crystal	symmetry	system	functional	remark	quadrupolar coupling constant of ⁹¹Zr [MHz]	Voronoi spin population of the atom [electrons]
monoclinic ZrO2	P2_1/c	H(i)-Ca(Zr), charge 0, spin 1/2, about C1 symmetry, nucleus: Zr with 7 O at 2.09 to 2.17 Å, 2.09 Å from the atom with the most spin	DD-PBE0 on HSE06 geometries	this charge is never the stable one	-37.2	-0.020